First-principles data

HSE06 hybrid DFT gives Rh2NiAl3 (P2/m) (remark: doubtful: the cells may differ in a second way, such as a distortion that only some of them made, so their differences needn't come from the stated change) a density of electronic states g(E) within roughly 0.4 eV on either side of the Fermi level of 0.220 states/eV per atom.

DFT (PBEsol) predicts that Mg2PtSn (P4/mmm, no. 123) (remark: without LO-TO splitting) has a highest-frequency Γ mode without LO–TO splitting of 270 cm-1.

r2SCAN meta-GGA gives the Ga(B) defect in MgRh2PtB (P4/mmm, no. 123) (1 out of 8) a unit cell dimension a of 4.110 Å, a lattice constant c of 4.109 Å and a change in average atomic volume of 0.862 %.

r²SCAN+SOC gives the (001) surface plane of RuGeSi (P4/nmm, no. 129) (thickness t = 5.4 Å) a γ_surf of 1.2 J/m^2.

DFT-LDA predicts that In2Pd4SnSbBi2 (Cm) (remark: doubtful: it includes the strain energy of another functional's geometry) has a mixing enthalpy with respect to C2/m InPd2SnBi and C2/m InPd2SbBi of -0.168 meV atom⁻¹.

r2SCAN meta-GGA gives the S(N) defect in MgZr3N (Pmmm, no. 47) (1 out of 6) (remark: doubtful) a ΔE_sub of 1.4 eV.

HSE06 hybrid DFT gives a neutral Al vacancy in InAl2NP2 (Imm2) (30-atom cell, from the pure elements) (remark: doubtful: it includes the strain energy of another functional's geometry) an E_form of 6.4 eV.

r2SCAN meta-GGA predicts that the Ga(Hg) defect in NiHgF6 (R-3, no. 148) (1 out of 4) has a unit cell dimension a of 4.944 Å, a lattice constant c of 13.85 Å, an average distance from the dopant site to its 6 nearest neighbors of 1.932 Å and a change in average atomic volume of -2.566 %.

DFT (PBEsol) gives Hf2Fe7 (C2/m) a density of electronic states g(E) within roughly 0.4 eV on either side of the Fermi level of 1.054 states/eV per atom, a spin polarisation near the Fermi level of -19.25 % and a largest atomic spin magnetic moment of 2.115 Bohr magnetons.

HSE06 hybrid DFT gives Ca2PF (Pmmn, no. 59) a calculated minimum direct band gap of 1.953 eV.

r²SCAN+SOC gives the Mg(V) defect in A15 V3Ir (1 out of 24) a density of electronic states g(E) within roughly 0.4 eV on either side of the Fermi level of 0.680 states/eV per atom.

DFT (PBEsol) predicts that the (110) surface of Li8Pb3 (C2/m) (8.1 Å film) has a WF of 3.8 eV.